Simulation summary

C13H9BrF3N [P21/m] was studied in r2SCAN+rVV10, where its energy above the hull (EAH) equals 244 meV atom⁻¹, its E_coh per atom equals 5.11 eV atom⁻¹ and its ρ equals 1.94 g/cm³. Within r2SCAN+rVV10, Rb2Ra3Br8 [C2/m] is found to have an average volume of rubidium atoms by Bader partitioning of 30.0 Å^3, an average volume of radium atoms by Bader partitioning of 33.4 Å^3 and an average volume of bromine atoms by Bader partitioning of 46.8 Å^3. Y₄Hf₃O₁₂ [P-1, no. 2] was studied in DFT (r2SCAN), where its cohesive energy with SOC equals 7.47 eV atom⁻¹. Ni3PtN [Pm-3m] was studied in DFT (r2SCAN), where its interband contribution to ε_2 at 0.5 eV equals 92, its interband contribution to ε_2 at 0.75 eV equals 52, its interband contribution to ε_2 at 1 eV equals 36, its interband contribution to ε_2 at 1.25 eV equals 28, its interband contribution to ε_2 at 1.5 eV equals 18 and its interband contribution to ε_2 at 2 eV equals 13. Within r2SCAN+rVV10, SrLa₂Br₈ [C2/m, no. 12] is found to have an n-type DOS effective mass of 22 m0, an effective DOS N_c (T = 300 K) of 2.6e+21 per cm³, a gap to the next-higher conduction band of 0.00 eV, a hole effective mass m_p* of 1.6 m0, an in-plane m_h* of 1.2 m0 and a valence-band density-of-states effective mass of 1.8 m0. Sc₈Ni₂Zn [C2/m, no. 12] was studied in DFT (r2SCAN), where its elastic stiffness constant C44 equals 38.6 GPa, its elastic stiffness constant C55 equals 26.9 GPa, its elastic stiffness constant C66 equals 19.7 GPa, its elastic stiffness constant C15 equals -3.5 GPa, its elastic stiffness constant C25 equals 4.9 GPa and its elastic stiffness constant C35 equals -0.8 GPa. Within DFT (r2SCAN), Y₂ZnIn [P4/mmm, no. 123] is found to have a number of electrons in occupied 5p states per In atom of 2.4 and a band center ε_5p − E_F of occupied In states of -2.02 eV. Within DFT (r2SCAN), MgPt2Zn [Cmmm] is found to have a Re(ε) at 633 nm of -7.5 and an absorptive part ε_2 of the complex permittivity for 633 nm light of 16. Within DFT (r2SCAN), Ru-99 Moessbauer spectrometry of HgRu₂O₆ [P-31m, no. 162] is found to have an isomeric shift of ruthenium referred to Ru metal of 0.03 mm/s, a Ru quadrupole interaction eQV_zz of 0.27 mm/s, an electric field gradient V_zz at Ru of 3.47 ×10²¹ V/m² and an EFG asymmetry (Ru) of 0.59. Mn4SnO8 [C2/m] was studied in r2SCAN+U, where its bulk modulus B_0 equals 75 GPa. Sc₂CuAl₈ [P4/mmm, no. 123] was studied in DFT (r2SCAN), where its elastic stiffness constant C11 equals 194 GPa, its elastic stiffness constant C12 equals 22.7 GPa, its elastic stiffness constant C13 equals 63.5 GPa, its elastic stiffness constant C33 equals 167 GPa, its elastic stiffness constant C44 equals 53.9 GPa and its elastic stiffness constant C66 equals 66.6 GPa. ordered Ca₂In₀.₅Ga₀.₅ [C2/c, no. 15] was studied in DFT (r2SCAN), where its electric field gradient V_zz at In equals -8.08 ×10²¹ V/m², its EFG asymmetry (In) equals 0.88, its In quadrupolar coupling constant C_Q (absolute value) equals 151 MHz, its highest-frequency In NQR line equals 23.5 MHz, its electric field gradient V_zz at Ga equals 9.32 ×10²¹ V/m² and its EFG asymmetry (Ga) equals 0.02. Within DFT (r2SCAN), ferroelectric Pb₅Al₃F₁₉ is found to have a B/G of 1.89, a longitudinal sound velocity of 3.31 km/s, a transverse sound velocity of 1.84 km/s, an average elastic wave velocity v_m of 2.05 km/s, a Debye temperature θ_D of 255 K and a κ_min of 0.68 W/(m K). ordered W₀.₈₇₅Mo₀.₁₂₅ [R-3m, no. 166] was studied in DFT (r2SCAN), where its V/N equals 15.9 Å³ per atom. La₂MgNi₃Ge₄ [P-4m2, no. 115] was studied in DFT (r2SCAN), where its G equals 56.8 GPa, its Young modulus equals 144 GPa, its lateral contraction ratio ν equals 0.27, its ρ equals 7.02 g/cm³, its bulk modulus −V(∂P/∂V) equals 102 GPa and its universal anisotropy index A^U equals 0.29. Within DFT (r2SCAN), Ca₂Mg₅Au₃ [Cmc2₁, no. 36] is found to have a number of electrons in occupied 5d states per Au atom of 9.8 and a band center ε_5d − E_F of occupied Au states of -5.07 eV. Within DFT (r2SCAN), CaPt₂B [P6₂22, no. 180] is found to have an elastic stiffness constant C11 of 199 GPa, an elastic stiffness constant C12 of 101 GPa, an elastic stiffness constant C13 of 126 GPa, an elastic stiffness constant C33 of 204 GPa and an elastic stiffness constant C44 of 46.8 GPa. Within r2SCAN+rVV10, K₂B₂Se₇ [C2/c, no. 15] is found to have a m_e* at 14° from the (100) plane normal of 0.28 m0, an effective electron mass at 14° to the c direction of 1.9 m0 and an electron effective mass along b of 6.3 m0. SrPt₂Be₂ [Fddd, no. 70] was studied in DFT (r2SCAN), where its average partial charge on strontium by Bader partitioning equals 1.44 e, its average partial charge on platinum by Bader partitioning equals -2.25 e and its average partial charge on beryllium by Bader partitioning equals 1.53 e. Within DFT (r2SCAN), SrNbVO₆ [P3, no. 143] is found to have a V/N of 13.7 Å³ per atom. Within DFT (r2SCAN), Nb2O3F3 [R-3m] is found to have a dip position in the reflection spectrum of 570 nm and a reflectivity at the dip wavelength of 1 %. Ag₂HgGeTe₃Se [Cm, no. 8] was studied in r2SCAN+rVV10, where its theoretical V(∂E_g^dir/∂V) equals -3.18 eV and its bulk modulus −V(∂P/∂V) equals 38.1 GPa. Within hybrid DFT (HSE06), CrRu₆Ir₂ [C2/m, no. 12] is found to have a theoretical energy band gap of 0.00 eV. Within DFT (r2SCAN), Cu₆Zn₂Sn [C2/m, no. 12] is found to have a NN Cu–Zn separation of 2.46 Å, a Cu–Cu nearest-neighbor distance of 2.52 Å and a NN Cu–Sn separation of 2.64 Å.